DFT results

When ScCu2InO4 (C2/m) (+2.4% biaxial strain in the (100) plane) is calculated with SevenNet-0 (machine-learned potential), the energy relative to the unstrained structure is 9.042 meV per atom and the mean biaxial stress (tension positive) is 4.284 GPa. We ran PBE+D3(BJ) on HfSSe (P3m1) (+1.5% uniaxial strain along [1-100], other dimensions held) and found that its mean NN distance is 2.581 Å, its d$_{min}$(S–first shell) is 2.537 Å and its longest S bond length in the first coordination shell is 2.546 Å. We ran DFT (LDA) on HfTiV$_{2}$O$_{8}$ (Imm2) (+0.8% biaxial strain in the (001) plane) and found that its mean atomic volume is 10.4 Å3/atom. When MnBr$_{2}$ (C2/m) (at 1 GPa) is calculated with vdW-DF-C09, the mean atomic volume is 24.3 Å3/atom. We ran DFT-PBE on Ta$_{2}$ZrN$_{3}$ (P$\bar{6}$2m) and found that its softest optical mode frequency at q = 0 (negative if unstable) is 162.5 1/cm. When Sr2RuSnO6 (C2/m) ((100) plane strained biaxially by +1%) is calculated with DFT-PBE, the net magnetic moment μ is 0.20 μ_B/atom. We ran PBE+D4 on CdZn$_{3}$O$_{4}$ (I$\bar{4}$2m) (remark: doubtful: it includes the strain energy of another functional's geometry) and found that its ΔH$_{f}$ is -1.37 eV atom⁻¹. When rutile TiO$_{2}$ (P4$_{2}$/mnm) (+1.5% biaxial strain in the (100) plane) is calculated with DFT-PBE, the energy relative to the unstrained structure is 4.803 meV per atom and the mean biaxial stress (tension positive) is 4.820 GPa. We ran DFT-PBEsol on RbZr2PCl6 (P4/mmm) and found that its calculated E$_{g}$ is 0.00 eV. When YSc$_{2}$In$_{3}$N$_{6}$ (C2) is calculated with rSCAN, the calculated E$_{g}$ is 2.11 eV. We ran DFT-PBE on PbHfO$_{3}$ (Cm) and found that its ΔH$_{f}$ is -2.37 eV atom⁻¹. We ran DFT-r2SCAN on TiMo (Cmmm) (+3% uniaxial strain along [001]) (remark: without LO-TO splitting) and found that its maximum zone-center phonon frequency (no LO-TO splitting) is 233 1/cm.